| Formula | System | Method | Remark | Stable charge with the Fermi level at the VBM of 4H-SiC [e] | Stable charge with the Fermi level at the CBM of 4H-SiC [e] |
|---|---|---|---|---|---|
| regular C-C bond with added 2 F near the interface of SiO2 on the polar faces of 4H-SiC (model 4) | 1.1 Å into the 4H-SiC from interface 1, the Si face, (0001), of 4H-SiC against SiO2 | HSE06 | one site in one model; shallow levels aren't counted; the passivant doesn't stay bonded at the defect; the defect moves or rebonds away from this site | 2 | -2 |
| V_O near the Al2O3/4H-SiC(0001) interface | 3.4 Å into the amorphous Al2O3 from interface 1, the Si face, (0001), of 4H-SiC against Al2O3, at a site bonded to 3 Al | TASK | one site in one model; shallow levels aren't counted; includes a wider rearrangement of the stack; a lower structure may be missing | 2 | 0.00 |